Computed values

Ni2Sn (P63/mmc), Pd substituting for Ni (11-fold site), 1 in 24; DFT (r2SCAN); density of states within about 0.4 eV of the Fermi level 0.576 states/eV per atom
Hf₂TaSSe₅, neutral S-on-Se antisite defect (SSe) (site 2 of 5) in a sheet, 27-atom simulation cell; hybrid DFT (HSE06) (remark: doubtful); density of states within about 0.4 eV of the Fermi level 0.292 states/eV per atom
Ba₂CuO₃ (Immm, #71), Pt-on-Cu substitution (PtCu), site fraction 1/5; TASK; density of states within about 0.4 eV of the Fermi level 0.130 states/eV per atom
PdAu₃Sn₆ (P2₁/c, #14); BEEF-vdW; density of states within about 0.4 eV of the Fermi level 0.386 states/eV per atom
Ta4V3C7 (R-3m), P substituting for C (site 4 of 4), 4.76% P; MS-B86bl; density of states within about 0.4 eV of the Fermi level 0.450 states/eV per atom
Sr2MgIn3Al4 (P-4m2), Ga substituting for Al (site 1 of 3), 1 in 16; DFT (PBEsol); density of states within about 0.4 eV of the Fermi level 0.286 states/eV per atom
Cu₅Ge (Cmmm, #65), neutral Ge-on-Cu antisite defect (GeCu) (site 1 of 3), 36-atom simulation cell; rVV10; density of states within about 0.4 eV of the Fermi level 0.290 states/eV per atom
Sn₂Si₅C₆Ge (Cm, #8), Ga-on-Si substitution (GaSi) (site 2 of 5), 6.67% Ga substitution; DFT (PBEsol); density of states within about 0.4 eV of the Fermi level 0.079 states/eV per atom
WRu₃CoSi₅ (P4mm, #99), Cu-on-Ru substitution (CuRu) (next to 1 Co, 4 Ru, 8 Si and 1 W), site fraction 1/12; DFT (r2SCAN); density of states within about 0.4 eV of the Fermi level 0.434 states/eV per atom
Ta₃W₂Mo (Pm, #6); MS0; density of states within about 0.4 eV of the Fermi level 0.730 states/eV per atom
YCuMnTe₃ (Cmcm, #63); rVV10; density of states within about 0.4 eV of the Fermi level 0.318 states/eV per atom; spin polarisation near the Fermi level -6.37 %; largest spin moment on one atom 4.096 μB
La₂RuIr₃ (P6₃/mmc, #194); vdW-DF2; density of states within about 0.4 eV of the Fermi level 0.789 states/eV per atom
NbPdCu₄ (F4̄3m, #216), neutral Cu-on-Pd antisite defect (CuPd), 24-atom simulation cell; hybrid DFT (HSE06); density of states within about 0.4 eV of the Fermi level 0.403 states/eV per atom
Mg₁₃Co (C2/m, #12), neutral Mg vacancy defect (VMg) (site 2 of 5), 28-atom simulation cell; hybrid DFT (HSE06); density of states within about 0.4 eV of the Fermi level 0.336 states/eV per atom
Zr₄AlN₂ (Cmcm, #63), P-on-N substitution (PN), 25% P substitution; DFT (LDA); density of states within about 0.4 eV of the Fermi level 0.442 states/eV per atom
D024 TiPt₃ (P6₃/mmc, #194), Ga-on-Pt substitution (GaPt) (site 1 of 2), site fraction 1/24; DFT (PBEsol); density of states within about 0.4 eV of the Fermi level 0.654 states/eV per atom